DFT results

Formula; Space group; System; Method; Remark; Result
half-Heusler BiCuMg; F-43m; relaxed using the r2SCAN functional; r²SCAN; -; "ballistic conductance per unit area across the (001) plane 0.208 ×10¹⁵ S/m²; ballistic conductance per unit area across the (110) plane 0.212 ×10¹⁵ S/m²; ballistic conductance per unit area across the (111) plane 0.216 ×10¹⁵ S/m²"
1H-WSe2 monolayer, free-standing, with two side-by-side Se vacancies in the upper Se plane and one Cr atom; -; -; RPBE on r2SCAN+rVV10 geometries; "not checked against measurements; assumes that the spin changes freely"; "activation energy for passing through the sheet from above, starting from the landing site 2.73 eV; activation energy for passing through the sheet from below, starting from the landing site 1.11 eV"
a regular Hf-O bond near the interface of monoclinic HfO2(001) on amorphous SiO2; -; 0.3 Å into the monoclinic HfO2 from interface 1, total charge 0, reaction: Hf-O + H2 → Hf-H + H-O; r²SCAN; "one path at one site in one model; not checked against measurements"; "forward activation energy 1.68 eV; backward barrier 0.54 eV; ΔE_rxn 1.15 eV"
bare Mo(110); -; O atom (bonded to H and C, and to Mo of the surface) of intact adsorbed EtCOOH, coverage 0.89 per nm²; r2SCAN ΔSCF on r2SCAN+rVV10 geometries; its lab check passed, but had no case like this; Fermi-referenced O 1s XPS binding energy calibrated to a single measured peak 533.47 eV
vacuum-separated HfO2 (-101) slab containing 8 cation layers and constructed from the monoclinic structure (space group P21/c); -; biaxially strained by +1.5%, no adsorbates; one-shot HSE06 on r2SCAN+rVV10 orbitals and geometries; not checked against measurements; "specific surface energy (mean of both faces, relative to the equally strained crystal) 1.43 J m-2; energy difference ΔE relative to the undeformed monoclinic (P21/c) bulk crystal 418.3 meV per cation; energy of the equally strained parent crystal relative to the unstrained bulk monoclinic (P21/c) phase 21.1 meV per cation"
gaseous P(NMe2)⁻; -; doublet, anion of: (dimethylamido)phosphorus; ωB97X-D3(BJ); -; "net atomic charge of phosphorus in the Hirshfeld scheme -0.63 e; Hirshfeld charge on the NMe2 ligand -0.37 e; integrated spin density on the P atom (Hirshfeld partitioning) 0.80; Hirshfeld spin pop. on NMe2 0.20"
cubic OsSi; Pm-3m; interstitial O; GGA-PBEsol; not checked against measurements; "relative formation energy of O (most stable site = 0) under extreme Os-rich conditions, at which a native defect forms at no energy cost 1.11 eV; relative formation energy of O (most stable site = 0) under extreme Si-rich conditions, at which a native defect forms at no energy cost 2.89 eV; relative formation energy of O (most stable site = 0) at chemical potentials midway between the two limits 1.74 eV"
an interstitial O2 molecule in amorphous In-Ga-Zn oxide (In:Ga:Zn = 1:3:6); -; charge 0, as a triplet O2 molecule, with O bonded to Zn at 2.32 Å, and O bonded to no metal; r²SCAN; a learned potential made the glass; "O–O bond length 1.211 Å; highest harmonic wavenumber of the defect with the host atoms frozen 1516 1/cm; average net Bader charge on that O -0.08 e"
a single Al adatom on Ta(110); -; -; RPBE; the same calculation in r2SCAN+rVV10 missed its lab check on barriers; surface migration energy by the hopping mechanism, easiest direction 0.375 eV
association complex formed by Si(CH3)4 and AlCl3 in the gas phase before they exchange ligands to yield SiCl(CH3)3 and Al(CH3)Cl2; -; singlet spin state; PW6B95-D3(BJ)//ωB97X-D3(BJ); not checked against measurements; enthalpy relative to the separated reactants at 298 K -37.3 kJ/mol
amorphous GeO2; -; -; r2SCAN+rVV10; a learned potential made the glass; density 3.45 g cm⁻³
a-InGaZnO (In:Ga:Zn = 1:1:2) with one O atom replaced by Cl; -; original local environment of the O site: 2 In at 2.04 and 2.17 Å, 2 Zn at 2.07 and 2.10 Å; DD-PBE0; "a learned potential made the glass; not checked against measurements; one site in one model; includes a lasting rearrangement of the glass"; (+/−) charge transition level below the CBM 0.01 eV
SiF2 adsorbate on the (101) surface of α-cristobalite SiO2 with a single silanol coverage of 4.9 per nm²; -; associative (non-dissociative) adsorption at 0.61 nm⁻²; r2SCAN+rVV10; "this method missed its lab check; at best metastable, as a reacted form is lower in r2SCAN+rVV10"; electronic adsorption energy ΔE_ads, exothermic negative -0.80 eV
bare NiSi(010), in the setting Pnma, whose b is the shortest axis versus amorphous SiO2 with 4.1 OH per nm²; -; initial uptake of tricarbonyl(trimethylenemethane)ruthenium with no inhibitor, at 10 Pa precursor; transition-state theory on rev-vdW-DF2//r2SCAN+rVV10 (no better than guessing on published processes); "this method missed its lab check on sticking probabilities; first steps on ideal surfaces, not a film's selectivity; one patch of a glass that a learned potential made; the limits are for a further step that takes 1 s or no time; the reference surface relaxed to a lower form; the slab has a lower form; this approach missed its lab check on selectivity; uptake on NiSi(010) may be too high"; "lower-bound estimate of the decadic logarithm of the uptake-rate ratio of NiSi(010) to SiO2 at 250 °C 5.2; lower-bound estimate of the decadic logarithm of the uptake-rate ratio of NiSi(010) to SiO2 at 350 °C 2.1; log10 of the NiSi(010)/SiO2 uptake rate ratio, upper limit, at 250 °C 10.3; log10 of the NiSi(010)/SiO2 uptake rate ratio, upper limit, at 350 °C 11.6"
w-AlN:Sc with Sc at 33.3% of cation sites; -; (0001) epitaxial film, +2% biaxial strain, alloy modeled by one Al32Sc16N48 SQS; LDA; not checked against measurements; "static dielectric constant in the c-plane, strain-clamped 10.06; low-frequency dielectric constant for E ∥ c, clamped cell 16.45"
the gas-phase reaction RhF3 + SiH4 → RhHF2 + SiH3F; -; -; CCSD(T)//ωB97M-V; "not checked against measurements; the program warned about an electronic state; a large T1 diagnostic; the reactants first form a complex; oxidative addition wasn't searched"; HTS − ΣH(separated reactants) at 298 K, one step -65.6 kJ/mol